Sr2Pd3InGe4 [P-4m2], neutral O interstitial (O_i), relative to the pure elements, supercell of 30 atoms / SevenNet-l3i5 (machine-learned potential) / E_f -1.77 eV
Hg6SeTe5 [Pm], neutral H interstitial (H_i), relative to the pure elements, supercell of 24 atoms / HSE06 (remark: doubtful: it includes the strain energy of another functional's geometry) / E_f 1.21 eV
ScFe4Si2 [P42/mnm], neutral vacancy on the Fe sublattice (V_Fe), relative to the pure elements, supercell of 28 atoms / MACE-MPA-0 (machine-learned potential) / E_f 1.51 eV
Mg2BrI3 [Pm], neutral vacancy on the I sublattice (V_I) (site 1 of 3), relative to the pure elements, supercell of 24 atoms / SCAN+rVV10 (remark: doubtful: it includes the strain energy of another functional's geometry) / E_f 3.69 eV
MgRh6Si4 [P-6m2], neutral vacancy on the Si sublattice (V_Si) (9-fold site), relative to the pure elements, supercell of 33 atoms / PET-OMat-S (machine-learned potential) / E_f 4.32 eV
Ca5InSi2 [Fmmm], neutral vacancy on the Ca sublattice (V_Ca) (14-fold site), relative to the pure elements, supercell of 32 atoms / PBEsol / E_f 1.98 eV
Zr5Pb3As [P63/mcm], neutral vacancy on the Zr sublattice (V_Zr) (8-fold site), relative to the pure elements, supercell of 36 atoms / HSE06 (remark: doubtful: it includes the strain energy of another functional's geometry) / E_f 2.45 eV
BaPtBiO6 [P312], neutral H interstitial (H_i), relative to the pure elements, supercell of 27 atoms / r2SCAN / E_f -1.76 eV
Ca2Pt3InGa4 [P-4m2], neutral vacancy on the Ga sublattice (V_Ga) (site 3 of 3), relative to the pure elements, supercell of 30 atoms / r2SCAN / E_f 0.69 eV
YCo4Ni8 [C2/m], neutral vacancy on the Ni sublattice (V_Ni) (10-fold site), relative to the pure elements, supercell of 26 atoms / r2SCAN (remark: doubtful: it includes the strain energy of another functional's geometry) / E_f 1.14 eV
UPtAl [P-62m], neutral vacancy on the Pt sublattice (V_Pt) (next to 3 Al and 6 U), relative to the pure elements, supercell of 27 atoms / HSE06 (remark: doubtful: it includes the strain energy of another functional's geometry) / E_f 7.74 eV
BiNbO4 [I41/a], neutral Nb on the Bi site (Nb_Bi), relative to the pure elements, supercell of 24 atoms / HSE06 (remark: doubtful: it includes the strain energy of another functional's geometry) / E_f -1.30 eV
IrPt7 [Fm-3m], neutral Ir vacancy, 32-atom cell, Pt-rich / OFR2 (remark: doubtful: it includes the strain energy of another functional's geometry) / E_f 1.20 eV
TaNb2MoS8 [P-6m2], neutral vacancy on the S sublattice (V_S) (site 4 of 4), relative to the pure elements, supercell of 48 atoms / r²SCAN+rVV10 / E_f 3.01 eV
WNi2 [Immm], neutral vacancy on the W sublattice (V_W), Ni-rich limit, 27-atom supercell / r²SCAN+rVV10 / E_f 2.39 eV
GaAl5PAs5 [R3], neutral vacancy on the Al sublattice (V_Al) (site 3 of 3), relative to the pure elements, supercell of 24 atoms / PBEsol / E_f 4.03 eV
La2AuSb4 [P-4m2], neutral vacancy on the Au sublattice (V_Au), relative to the pure elements, supercell of 28 atoms / MS0 / E_f 1.41 eV
Pt3Cu2Al10 [C2/m], neutral Al on the Pt site (Al_Pt) (site 1 of 2), relative to the pure elements, supercell of 45 atoms / MACE-MPA-0 (machine-learned potential) / E_f 2.93 eV
Li6PO5Cl [F-43m], neutral vacancy on the Li sublattice (V_Li), relative to the pure elements, supercell of 52 atoms / r²SCAN+D3(BJ) / E_f 4.88 eV
Zr2NbPd [P4/mmm], neutral Zr-on-Pd antisite, 32-atom cell, from the pure elements / PBEsol / E_f 1.91 eV
Pd2S3 [Pmmn], neutral H interstitial, 30-atom cell, Pd-rich / PET-OMAD-S+D3(BJ) (machine-learned potential) / E_f 0.21 eV
Tl2WCl4Br2 [C2/m], neutral Tl vacancy, 36-atom cell, from the pure elements / HSE06 (remark: doubtful: it includes the strain energy of another functional's geometry) / E_f 0.09 eV
Pb2Bi2S3Po2 [P-3m1], neutral Pb on the S site (Pb_S) (next to 3 Bi and 3 Pb), relative to the pure elements, supercell of 36 atoms / rVV10 (remark: doubtful) / E_f 2.94 eV
Ti6Ru7Al16 [Fm-3m], neutral vacancy on the Al sublattice (V_Al) (13-fold site), relative to the pure elements, supercell of 29 atoms / rev-vdW-DF2 (remark: doubtful: it includes the strain energy of another functional's geometry) / E_f 2.38 eV